PdBaO3 [R-3], in the CaPdO3 lattice | r2SCAN meta-GGA | nearest-neighbor distance averaged over all atoms: 2.060 Å | average distance from the Ba site to its 6 nearest neighbors: 2.488 Å
TaScBa2O6 [I4/m], in the Sr2ScTaO6 lattice | GGA-PBEsol | nearest-neighbor distance averaged over all atoms: 2.141 Å | average distance from the Ba site to its 8 nearest neighbors: 2.832 Å
Zn2Ni2NbTi [P-3m1], [1-100] axis strained by +2%, remaining dimensions unchanged | r2SCAN meta-GGA | nearest-neighbor distance averaged over all atoms: 2.500 Å | distance from titanium to the closest atom in its first coordination shell: 2.557 Å | maximum first-shell bond length around titanium: 2.833 Å
Al3As2Sb [P31m], on the lattice of Ga3As2Sb | r2SCAN meta-GGA | nearest-neighbor distance averaged over all atoms: 2.483 Å | average distance from the Al site to its 4 nearest neighbors: 2.524 Å
CuRu2 [P-6m2], in the Ru2Rh lattice | r2SCAN meta-GGA | nearest-neighbor distance averaged over all atoms: 2.634 Å | average distance from the Cu site to its 12 nearest neighbors: 2.689 Å
BN [Fmm2], +2.25% shear strain between [001] and [100] | r²SCAN+rVV10 | nearest-neighbor distance averaged over all atoms: 1.435 Å | distance from nitrogen to the closest atom in its first coordination shell: 1.435 Å | maximum first-shell bond length around nitrogen: 1.452 Å
GaZn2AgSr [Imm2], in the SrMgZn2Ga lattice | r2SCAN meta-GGA | nearest-neighbor distance averaged over all atoms: 2.789 Å | average distance from the Ag site to its 4 nearest neighbors: 2.647 Å
Zr2C [Fd-3m], in the Ti2C lattice | r2SCAN meta-GGA | nearest-neighbor distance averaged over all atoms: 2.169 Å | average distance from the Zr site to its 3 nearest neighbors: 2.169 Å
VInO4 [Cmcm], +2.25% [010]/[001] shear strain | HSE06 hybrid DFT | nearest-neighbor distance averaged over all atoms: 1.766 Å | distance from oxygen to the closest atom in its first coordination shell: 1.642 Å | maximum first-shell bond length around oxygen: 1.766 Å
RuScK2O6 [Fm-3m], in the K2LaRuO6 lattice | r2SCAN meta-GGA | nearest-neighbor distance averaged over all atoms: 2.196 Å | average distance from the Sc site to its 6 nearest neighbors: 2.294 Å
LiZnSBr [P3m1], on the lattice of LiCdSBr | r2SCAN meta-GGA | nearest-neighbor distance averaged over all atoms: 2.521 Å | average distance from the Zn site to its 4 nearest neighbors: 2.523 Å
Mo3Ta2 [R-3m], in the V2Mo3 lattice | r2SCAN meta-GGA | nearest-neighbor distance averaged over all atoms: 2.637 Å | average distance from the Ta site to its 14 nearest neighbors: 2.844 Å
AgK2Cs3Sb2 [R-3m], -4.5% (0001) biaxial strain, out-of-plane dimension fixed | HSE06 hybrid DFT | nearest-neighbor distance averaged over all atoms: 3.276 Å | distance from potassium to the closest atom in its first coordination shell: 3.561 Å | maximum first-shell bond length around potassium: 3.766 Å
AlAgS2 [R-3m], [1-100] axis strained by -3.6%, remaining dimensions unchanged | HSE06 hybrid DFT | nearest-neighbor distance averaged over all atoms: 2.355 Å | distance from sulfur to the closest atom in its first coordination shell: 2.353 Å | maximum first-shell bond length around sulfur: 2.393 Å
KBaAs [F-43m], on the lattice of KBaP | r2SCAN meta-GGA | nearest-neighbor distance averaged over all atoms: 3.307 Å | average distance from the As site to its 8 nearest neighbors: 3.307 Å
LaCO3F [P-62m], +2.4% [0001]/[11-20] shear strain | r2SCAN meta-GGA | nearest-neighbor distance averaged over all atoms: 1.654 Å | distance from fluorine to the closest atom in its first coordination shell: 2.373 Å | maximum first-shell bond length around fluorine: 2.687 Å
monoclinic CoAs2, [010] axis strained by +1%, remaining dimensions unchanged | r2SCAN meta-GGA | nearest-neighbor distance averaged over all atoms: 2.335 Å | distance from cobalt to the closest atom in its first coordination shell: 2.305 Å | maximum first-shell bond length around cobalt: 2.402 Å
CdCaPH [R-3m], in the CaZnPH lattice | r2SCAN meta-GGA | nearest-neighbor distance averaged over all atoms: 2.201 Å | average distance from the Cd site to the atoms in its nearest-neighbour shell: 1.869 Å
Pd2Hf [Immm], in the TaPd2 lattice | r2SCAN meta-GGA | nearest-neighbor distance averaged over all atoms: 2.775 Å | average distance from the Hf site to its 12 nearest neighbors: 2.802 Å
PdIrHf2 [Fm-3m], in the Hf2MnPd lattice | GGA-PBEsol | nearest-neighbor distance averaged over all atoms: 2.773 Å | average distance from the Ir site to its 8 nearest neighbors: 2.773 Å
PtRhHf [Imm2], in the TaRhPt lattice | r2SCAN meta-GGA | nearest-neighbor distance averaged over all atoms: 2.750 Å | average distance from the Hf site to its 12 nearest neighbors: 2.795 Å
GeSe2O6 [P21/c], +1% (100) biaxial strain, out-of-plane dimension fixed | r2SCAN meta-GGA | nearest-neighbor distance averaged over all atoms: 1.735 Å | distance from oxygen to the closest atom in its first coordination shell: 1.711 Å | maximum first-shell bond length around oxygen: 1.898 Å
CdSe [P42/mnm], +1.2% [110]/[001] shear strain | HSE06 hybrid DFT | nearest-neighbor distance averaged over all atoms: 2.634 Å | distance from selenium to the closest atom in its first coordination shell: 2.633 Å | maximum first-shell bond length around selenium: 2.695 Å
Nb3CuAu2Zn6 [Cmmm], -3.6% uniaxial strain along [010], other dimensions held | r2SCAN meta-GGA | nearest-neighbor distance averaged over all atoms: 2.644 Å | distance from copper to the closest atom in its first coordination shell: 2.610 Å | maximum first-shell bond length around copper: 2.734 Å